Calculated properties

When PdCu$_{5}$(100) surface in Cmmm (7.3 Å film) is calculated with HSE, the work function is 4.50 eV. We ran optB86b-vdW on B2 NiAl in Pm-3m and found that its electronic density of states near the Fermi level (within about 0.4 eV) is 0.440 states/eV per atom. When Ta$_{6}$Ru$_{5}$Rh(100) surface in C2/m (18.7 Å film) is calculated with HSE, the calculated band gap is 0.00 eV. We ran r²SCAN on Mg$_{2}$Zn$_{3}$Ga$_{4}$(110) surface in Fmmm (8.8 Å film) (remark: doubtful: the cells may differ in a second way, such as a distortion that only some of them made, so their differences needn't come from the stated change) and found that its electronic density of states near the Fermi level (within about 0.2 eV) is 0.290 states/eV per atom. When Lu$_{2}$S$_{2}$Te(010) surface in Immm (10.4 Å film) is calculated with HSE, the EA is 3.23 eV. We ran DFT-LDA on SrPbH$_{6}$ in R$\bar{3}$ and found that its electronic density of states near the Fermi level (within about 0.4 eV) is 0.113 states/eV per atom. We ran DFT-LDA on Ni12AlAs3 in P4/mmm (remark: doubtful: it includes the strain energy of another functional's geometry) and found that its E$_{form}$ is -0.30 eV per atom. When a substitutional P impurity at the S site in Li$_{4}$SSe in P4/mmm (1 in 4) is calculated with DFT-LDA, the calculated maximum bandgap in the neighbourhood of the Fermi energy is 1.865 eV and the calculated occupied-unoccupied gap is 0.000 eV. We ran HISS on FePt$_{2}$Pd$_{2}$Ni$_{3}$ in P2/m and found that its electronic density of states near the Fermi level (within about 0.4 eV) is 0.255 states/eV per atom, its spin polarization ratio near the Fermi energy is 0.11 % and its largest single-site spin moment (m$_{max}$) is 3.557 Bohr magnetons. When PtPdCu$_{2}$(110) surface in Fm$\bar{3}$m (6.3 Å film) is calculated with EAM (force field), the surface energy γ is 1.87 J m⁻². When LaPdAuSn$_{2}$(100) surface in P4/nmm (6.9 Å film) is calculated with GGA-PBEsol, the electronic density of states near the Fermi level (within about 0.2 eV) is 0.807 states/eV per atom. When InPd$_{4}$Sb$_{3}$ in Imm2 is calculated with DFT-LDA, the calculated band gap is 0.00 eV. We ran r²SCAN+D3(BJ)-ATM on a substitutional N impurity at the S site (4-fold site) in V$_{3}$S$_{4}$ in P6$_{3}$/m (1 in 16) and found that its electronic density of states near the Fermi level (within about 0.4 eV) is 0.480 states/eV per atom. We ran HSE on BaNiSb(001) surface in P2$_{1}$3 (13.6 Å film) and found that its work function is 3.19 eV. When a substitutional Co impurity at the Ge site in orthorhombic perovskite ZnGeO$_{3}$ (1 in 8) is calculated with HSE (remark: doubtful: the run may have ended in a false, metastable or unconverged electronic or spin state), the calculated maximum bandgap in the neighbourhood of the Fermi energy is 2.641 eV, the calculated occupied-unoccupied gap is 2.641 eV, the net μ$_{spin}$ per cell is 1 Bohr magnetons and the largest single-site spin moment (m$_{max}$) is 1.018 Bohr magnetons. When Ta$_{2}$Mo$_{2}$SSe$_{6}$I in Cm (middle pair) is calculated with r²SCAN (remark: doubtful: the average over energy may be far from the value at the Fermi level itself, and can even change the other way), the electronic density of states near the Fermi level (within about 0.4 eV) is 0.346 states/eV per atom.